Simulation summary

| Formula | Symmetry | System | Theory | Remark | Result | measured |
|---|---|---|---|---|---|---|
| MoRu₄Al₃ | I4/mmm | (100) facet, d_slab = 6.4 Å | HISS | - | density of states within about 0.2 eV of the Fermi level 0.401 states/eV per atom | - |
| TiSiO₄ (titanium orthosilicate) | P4̄2₁m | (100) facet, d_slab = 6.6 Å | PBEsol+DMFT | - | largest lasting moment of a d shell in the paramagnet 0.000 μB; largest instantaneous moment of a d shell 1.183 μB | - |
| AuInCr₄S₈ | F4̄3m | neutral V_S center (next to 3 Cr and 1 In), 28-atom supercell, referenced to the pure elements | PET-OMat-S (machine-learned potential) | - | formation energy 2.19 eV | - |
| NaSnF₂Br | P2₁/m | (001) facet, d_slab = 7.7 Å | LDA | - | calculated smallest direct gap 3.520 eV | - |
| NbMoS2Se2 | - | P substituting for S (next to 1 Mo and 2 Nb) in a sheet, 1 in 12 | PBEsol | - | density of states within about 0.4 eV of the Fermi level 0.522 states/eV per atom | - |
| MgAg3ZnGa | P21/m | (100) surface, 7.4 Å film | PBEsol | doubtful | density of states within about 0.2 eV of the Fermi level 0.392 states/eV per atom | - |
| TiAl₇ | P2/m | Zr_Ti center, 1-in-4 replacement | WC | - | density of states within about 0.4 eV of the Fermi level 0.461 states/eV per atom | - |
| Ba₂Sr₂SO₃ | I4/mmm | - | SG4 | - | highest zone-centre vibration of the computed cell 341.2 cm⁻¹ | - |
| gamma-titanium monoaluminide | P4/mmm | Ag_Ti center, 1-in-16 replacement | HSE06 | - | substitution energy 1.05 eV | - |
| Ti₄CO | I4₁md | (110) facet, d_slab = 7.4 Å | HISS | - | density of states within about 0.2 eV of the Fermi level 0.508 states/eV per atom | - |
| AgIn₃P₂Se₂ | P4̄m2 | - | r2SCAN | - | lattice constant a 4.195 Å; lattice constant c 12.23 Å | - |
| Al₄PAs₂Sb | I4̄2m | (100) facet, d_slab = 8.6 Å | SG4 | - | work function 4.79 eV | - |
| Sc₄Hf₄Bi₃As | I4mm | - | r2SCAN | - | formation energy -0.58 eV per atom | - |
| PbSe (lead monoselenide) | P6₃/mmc | (112̄0) facet, d_slab = 8.4 Å | sX-LDA | - | calculated smallest direct gap 1.236 eV | bulk PbSe (rocksalt, Fm-3m): smallest direct gap = 0.29 eV (300 K) |
| Ir₈Ni | I4/mmm | (100) facet, d_slab = 8.1 Å | LDA | - | work function 4.62 eV | - |
| Y₂TiNbSi₂ | P4̄m2 | neutral V_Ti center, 24-atom supercell, referenced to the pure elements | r2SCAN | - | formation energy 3.06 eV | - |
| ZrNb₂Mo | P4/mmm | (110) facet, d_slab = 4.6 Å | PBEsol | - | work function 4.31 eV | - |
| Pt7SbS8 | P1 | middle pair | HSE06 | doubtful: it includes the strain energy of another functional's geometry | interaction energy of the pair (negative for attraction) 0.306 eV | - |
| NbVMoSi₂ | Cmmm | - | PBEsol | - | density of states within about 0.4 eV of the Fermi level 0.726 states/eV per atom; energy of mixing from Nb2MoSi2 and V2MoSi2 in the P4/mbm structure 17.29 meV/atom | - |
| Ca₂ScPd₃ | - | thin film exposing the (101) face, ~10 Å thick, indexed on the ordered crystal's axes, outermost Ca replaced by Li | MVS | - | density of states within about 0.2 eV of the Fermi level 0.501 states/eV per atom | - |
| CrNiN₂ | I4̄2d | (110) facet, d_slab = 6.1 Å | PBEsol | - | surface energy 1.57 J/m² | - |
| WPt₂ | - | thin film exposing the (010) face, ~8 Å thick | r2SCAN | - | work function 5.18 eV | - |
| SrLu2O4 | Fddd | Ba substituting for Sr, 1 in 4 | DD-PBE0 | - | calculated widest gap near the Fermi level 5.428 eV; calculated gap between filled and empty levels 5.428 eV | - |
| Sc₄RhCu₂Ga | R3̄m | - | PBEsol | - | bulk modulus 106 GPa | - |